DFT results

According to PBEsol+D3(BJ), InGaSe2 [R3m] has an electron effective mass of 0.07 m0.
At the optB88-vdW level, PbGe3Se4 [Pm] (remark: doubtful) shows an electron effective mass of 0.65 m0.
At the GGA-PBE level, cubic LaAlO3 (+3.38% shear deformation between [001] and [110]) shows an electron effective mass of 0.59 m0.
According to GFN1-xTB (tight binding), AlB5N3P3 [Cm] (remark: doubtful) has an electron effective mass of 1.64 m0.
According to GLLB-SC, Ga3AlN4 [P3m1] (+0.5% (0001) biaxial strain) has an electron effective mass of 0.23 m0.
According to GGA-PBEsol, Ga8PAs6Sb [Pmm2] (-1% biaxial strain in the (001) plane) has an electron effective mass of 0.03 m0.
According to GGA-PBE, TaNb3N4 [C2] (remark: doubtful: the k-points may have missed a band edge, or a crossing of bands) has an electron effective mass of 0.49 m0.
At the GGA-PBEsol level, Li4TiCO6 [C2] (remark: doubtful) shows an electron effective mass of 7.14 m0.
At the r²SCAN level, NbVO5 [Pmn21] shows an electron effective mass of 1.55 m0.
According to RPBE, WMoSe2Te2 [P3m1] (uniaxially strained by +1.5% along [11-20], zero transverse strain) (remark: doubtful) has an electron effective mass of 0.59 m0.
According to GGA-PBE, Li2TaNbO6 [R-3] (+1% (0001) biaxial strain) has an electron effective mass of 0.60 m0.
At the GGA-PBEsol level, ZrSi5C4Ge2 [R3] shows an electron effective mass of 0.63 m0.
At the PBE+D4 level, Au2BiSbS4 [Cc] (remark: doubtful) shows an electron effective mass of 0.59 m0.
At the GGA-PBEsol level, HgZnS2 [P2] (-2.4% [001] uniaxial strain) shows an electron effective mass of 0.13 m0.
At the GGA-PBEsol level, defect chalcopyrite CdIn2Se4 shows an electron effective mass of 0.10 m0. As measured, CdIn2Se4 (phase not stated) has an electron mass of 0.15 m_e.
According to LDA, Mg3CdO4 [Cm] (under 6 GPa) has an electron effective mass of 0.29 m0.
According to GGA-PBE, Li4AgBr5 [R-3m] has an electron effective mass of 0.43 m0.
According to GLLB-SC, SnGeSiN4 [Pm] has an electron effective mass of 0.29 m0.
According to GGA-PBE, InGa2AlO6 [Cm] (+1% [001] uniaxial strain) has an electron effective mass of 0.24 m0.
According to LDA, NaLiY2Se4 [Cm] has an electron effective mass of 0.44 m0.
According to GGA-PBE, BaPbF4 [R-3m] has an electron effective mass of 0.62 m0.
At the PBE+D3(BJ) level, LiHP2O6 [R32] shows an electron effective mass of 0.39 m0.
According to GGA-PBEsol, Ga2Al2SnO8 [C2/m] (+2% (001) biaxial strain) has an electron effective mass of 0.31 m0.
According to LDA, InAl3PAs3 [Pm] has an electron effective mass of 0.28 m0.
According to LDA, SnSi4C5 [Imm2] has an electron effective mass of 0.30 m0.
At the mBJ level, ScInSi2O7 [C2/m] shows an electron effective mass of 0.68 m0.
At the LDA level, CaCdF4 [P4/mmm] (+1.6% (100) biaxial strain, out-of-plane dimension fixed) shows an electron effective mass of 0.49 m0.
According to GGA-PBEsol, Te3MoO12 [P4/m] has an electron effective mass of 0.69 m0.
At the GGA-PBE level, MgZn5O6 [Cm] shows an electron effective mass of 0.18 m0.
At the GLLB-SC level, WMo3S6Se2 [Pm] (+1% [010] uniaxial strain) (remark: doubtful) shows an electron effective mass of 0.67 m0.
According to WC, ZnAl2ZrN4 [Pm] has an electron effective mass of 0.35 m0.
At the vdW-DF level, GeF2 [Pnma] (+3% uniaxial strain along [010], other dimensions held) shows an electron effective mass of 1.08 m0.